Computed values

BaSr₂Si₃O₉ in R3m, No. 160; r2SCANh (remark: doubtful: it includes the strain energy of another functional's geometry); ΔH_mix relative to BaSiO₃ (R3̄m) and SrSiO₃ (R3̄m) 13.06 meV atom⁻¹